DFT results

compound	space group	system	method	remark	minimum optical phonon frequency ω_min at the Γ point (imaginary modes negative) [1/cm]
Mo4S7Se	P3m1	-	GFN1-xTB (tight binding)	doubtful: it relaxed to a cell whose proportions differ from the given one's by over 8%	14.88
K2NiO2	I4/mmm	-1.2% biaxial strain in the (001) plane	DFT-PBEsol	-	92.17
Na4PtPdF12	R-3m	-	PET-MAD-S 1.6 (machine-learned potential)	-	-116.9
Ir3VO8	Cmmm	-	PET-OMat-S (machine-learned potential)	-	165.1
Si2GeSn	P3m1	at 4 GPa	MACE-MPA-0 (machine-learned potential)	-	72.42
trigonal tellurium	-	-1.5% biaxial strain in the (0001) plane	PBE+D3(BJ)	-	76.34
delta-tungsten mononitride	-	-	DFT (r2SCAN)	-	473.2
AgCuGa	I4mm	-	PET-OMAD-S (machine-learned potential)	-	117.1
orthorhombic SiSe2	Ibam	-	rev-vdW-DF2	-	54.17
Al2AsSb	P-4m2	+3% biaxial strain in the (001) plane, other dimensions held	DFT-PBEsol	-	81.89
InGaAl4N6	P3m1	-	SevenNet-0 (machine-learned potential)	-	72.06
rhombohedral Bi2Se3	R-3m	+2% biaxial strain in the (0001) plane	PBE+D3(BJ)	-	42.69
spinel ZnSc2O4	-	-	rigid-ion Morse (force field)	-	177.5
YAl2 (yttrium dialuminide)	Fd-3m	at 1 GPa	DFT (r2SCAN)	-	167.9
scheelite lanthanum niobate	-	-	DFT-PBE	-	90.08
AgCuPdAl	F-43m	-	PET-MAD-S 1.6 (machine-learned potential)	-	133.3